Simulation summary

With PBEsol ΔSCF on r2SCAN+rVV10 geometries, we obtain for a C atom (bonded to 3 H and C; C-C 1.52 Å; one of 2 alike) of intact adsorbed Hf(NEtMe)4 on amorphous SiO2 bearing 4.1 OH groups per square nanometer (adsorbed at a surface density of 0.69 × 10¹⁴ per cm²) (remark: not checked against measurements; one small patch, and a learned potential made the glass; the surface is metastable, as it has a lower form; at best metastable, as a reacted form is lower) a C 1s binding energy shift relative to C bonded to 3 H and one C in gas-phase Hf(NEtMe)4 of -0.34 eV.